[B2GP-PLYP-D3(BJ)//ωB97X-D3(BJ)] gaseous ZrI3⁻, triplet, anion of: zirconium triiodide (remark: the singlet is spin-contaminated, so the true gap may differ much; a ground state's spin is unsure): singlet–triplet electronic energy gap (ES − ET) = 0.14 eV
[DFT (PBEsol)] otherwise H-covered Si(110), band of the bend of SiH bonded to Ge and two Si (2 modes per cell) at the reacting site before the step Cl* + H* → HCl(g) (at two bonded surface atoms (Ge-Cl and Ge-H)), 1.3 nm² cell: intensity-weighted average harmonic wavenumber = 587 cm^-1
[transition-state theory on optB88-vdW//r2SCAN+rVV10] amorphous Si3N4 with 4.3 NH2 and 4.3 NH per nm², RuO4 adsorbed on a full inhibitor layer of 1,2,4-triazole (bound by triazole + NH2* → C2H2N3* + NH3; 3.4 per nm²), less one molecule per cell,, 1.16 nm² cell, gas at 10 Pa (remark: not checked against measurements; one patch of a glass that a learned potential made; the slab has a lower form; with estimated vibrations): log10 θeq of the intact molecule at 250 °C, neglecting reactions = -5.4
[r2SCAN+rVV10] tetragonal (P42/nmc) Hf0.5Zr0.5O2 with Ce on 6.25% of the cation sites, clamped to the polar phase's (111) plane at +1% biaxial strain, in its own lowest orientation, one quasi-random Hf15Zr15Ce2O64 cell: theoretical density = 8.158 g/cm^3, effective polar-mode frequency = 152 cm^-1
[r2SCAN on HSE06 geometries] wurtzite AlN, substitutional As on the N site, charge +2, spin 1, about Cs symmetry, nucleus: N with 4 Al at 1.86 to 1.92 Å, 3.01 Å from the atom with the most spin, mean of 2 alike (remark: in a test radical the isotropic part was over 25% off the all-electron value): a_iso(¹⁴N) = 7.00 MHz, ¹⁴N anisotropic hyperfine constant b (A∥ = a + 2b) = 3.07 MHz
[PBEsol on r2SCAN geometries] substitutional aluminum on an tantalum site in a-Ru₅₀Ta₅₀, mean of the per-site values (remark: not checked against measurements; a learned potential made the glass; only 2 sites gave a value; sites were chosen for an easy hop of the host's atom): ΔE‡ for the hop into a neighboring Ta vacancy = 0.32 eV
[transition-state theory on RPBE with r2SCAN+rVV10's prefactor] a single Cu adatom on Nb(110) (remark: the same calculation in r2SCAN+rVV10 missed its lab check on barriers): hopping rate per path in the easiest direction at 25 °C = 1.2e+08 s⁻¹, hopping rate per path in the easiest direction at 100 °C = 7.6e+08 s⁻¹, hopping rate per path in the easiest direction at 250 °C = 6.2e+09 s⁻¹, hopping rate per path in the easiest direction at 400 °C = 2e+10 s⁻¹
[rev-vdW-DF2] α-cristobalite SiO2(101) with 4.9 single silanols per nm², band of the bend of OH bonded to Si (mixed with the rock of CH3 bonded to C; the highest in wavenumber of 3 such; one mode per cell) at the reacting site after the step O-H* + Mo(NtBu)2(NMe2)2 → O-Mo(NtBu)2(NMe2)* + HNMe2, 1.6 nm² cell (remark: not checked against measurements; the product may have lower forms): infrared band strength per cell for out-of-plane polarisation = 300 km/mol
[harmonic transition-state theory on optB88-vdW//rev-vdW-DF2] the reaction Ti(NH)F* → Ti(HF)N* on N/Ti-terminated TiN(100) (remark: the same calculation in rev-vdW-DF2 missed its lab check on barriers; probably too high; no saddle, and the path may rise further; a reactant or product has no intact minimum): log10 k_fwd (s⁻¹) at 200 °C = -15.9, log10 k_fwd (s⁻¹) at 300 °C = -10.6, log10 k_fwd (s⁻¹) at 400 °C = -6.9
[harmonic transition-state theory on optB88-vdW//rev-vdW-DF2] elementary step TiF₄* + AlI₃* → AlFI₃* + TiF₃* on the Al-terminated (110) surface of γ-TiAl (remark: the same calculation in rev-vdW-DF2 missed its lab check on barriers; a reactant or product has no intact minimum): lg(k_rev/s⁻¹) at 300 °C, site-normalised, unit coverages = 3.6
[scalar-relativistic PBE0] neutral Fe atom interacting with a neutral Sn atom in vacuum, energies in the center-of-mass system, collision at zero impact parameter, lowest state found (remark: not checked against measurements): apsis of the collision at 1 eV = 1.930 Å, apsis of the collision at 3 eV = 1.822 Å, apsis of the collision at 10 eV = 1.623 Å, apsis of the collision at 30 eV = 1.382 Å, apsis of the collision at 100 eV = 1.105 Å, apsis of the collision at 300 eV = 0.851 Å
[DD-r2SCAN] alpha-Al₂O₃, Mo interstitial, charge-state-specific ground-state geometry (remark: the supercell may bias an open shell's anisotropy; not checked against measurements): dE_f/dε_∥ ((001) biaxial strain, tension positive, charge state +2, EF = E_VBM) = -272 meV/%, formation energy strain slope, uniaxial tension ∥ [100], q = +2, EF − E_VBM = 0 = -96 meV/%
[PBE0-D3(BJ)//ωB97X-D3(BJ)] the gas-phase ligand exchange TiI4 + Al(CH3)3 → Ti(CH3)I3 + Al(CH3)2I (remark: not checked against measurements; one step's saddle wasn't found in DFT): H(TS) − ΣH(isolated starting reactants) at 298 K for step 1 of 2 on the singlet path = -9.3 kJ/mol
[rev-vdW-DF2] reaction Ru(CH3NC(CH3)NCH2)(Me-amd)(CO)2* → Ru(Me-amd)(CO)2* + CH3NC(CH3)NCH2* on Al-terminated RuAl(100), Me-amd: N,N'-dimethylacetamidinate: dTS(Ru-N), breaking bond = 2.76 Å, TS imaginary mode frequency with a frozen slab (absolute value) = 86 cm^-1, net QTAIM charge on the adsorbate in the transition state = -3.36 e, ΔZPE‡ (forward) = -0.04 eV
[HSE06 on r2SCAN geometries] melt-quenched amorphous InGaZnO₄ (quench rate 3 K/ps), O atom (bonded to 3 In and 1 Ga; 3.40 Å from the defect) at an O vacancy holding one H (charge -1; as H on metal; the missing O was bonded to 3 In; nearest metals In at 1.9 Å, In at 1.9 Å, In at 2.0 Å, Zn at 2.9 Å and Ga at 3.5 Å) (remark: such values missed their lab check; a learned potential made the glass; metals trap two of the electrons, and in HSE06 such forms are almost never as stable as charge +1; includes a lasting rearrangement of the glass): C_Q(¹⁷O) = -2.59 MHz
[PBE0-D3(BJ)//ωB97X-D3(BJ)] P(SiH₃)₂ + SiH₃ dissociation channel of the isolated P(SiH₃)₃ molecule (remark: not checked against measurements): bond dissociation energy at 0 K = 3.08 eV